Calculated properties

| Crystal | Space group | System | Functional | Remark | Electron affinity [eV] |
|---|---|---|---|---|---|
| rhombohedral calcium nitride hydride (11-20) | R-3m | 3.5 Å slab | DFT-HSE06 | - | 1.02 |
| monoclinic Al1 In1 Se2 (001) | C2/c | 22.1 Å slab | HSEsol | - | 4.02 |
| tetragonal Fe1 Ge1 Hf1 (001) | P4/nmm | 6.2 Å slab | DFT-PBEsol | - | 3.23 |
| MgSi2O5 | Cmcm | (001) surface, 9.6 Å film | MS0 | - | 3.48 |
| Br1 H2 Lu1 | - | neutral bromine vacancy (VBr) in a sheet, cell size N_atoms = 32 | HSE12 | - | 3.14 |
| tetragonal Hf1 N2 O1 Zr1 (100) | I4mm | 6.0 Å slab | DFT (LDA) | - | 2.52 |
| monoclinic Cu2 Ge1 Hg1 S1 Te3 (010) | Cm | 8.5 Å slab | DFT-PBEsol | - | 4.08 |
| trigonal O6 Pb1 Ra1 Te1 (11-20) | P312 | 11.0 Å slab | GAM | - | 5.11 |
| tetragonal magnesium germanium nitride (110) | I-42d | 8.3 Å slab | revTPSS | - | 3.38 |
| tetragonal Na4 Se4 Sn1 (101) | P-42₁c | 10.8 Å slab | vdW-DF3-opt1 | - | 3.18 |
| monoclinic Pb3 S4 Sn1 (010) | P2₁/m | 10.3 Å slab | r2SCAN+rVV10 | - | 3.66 |
| rhombohedral As1 Ga1 In3 Sb3 (11-20) | R3m | 4.5 Å slab | DFT-HSE06 | - | 3.55 |
| monoclinic Cl3 I2 In5 (100) | C2/m | 19.0 Å slab | HSE03 | - | 3.30 |
| cubic Cl6 Rb2 Re1 (111) | Fm-3m | 17.2 Å slab | HSEsol | not the ground state | 3.66 |
| orthorhombic neptunium triiodide | Cmcm | nanosheet, N = 3 layers | r2SCAN+D3(BJ) | - | 4.14 |
| monoclinic Cd1 Se2 Te3 Zn4 (010) | Cm | 8.5 Å slab | vdW-DF2 | - | 4.26 |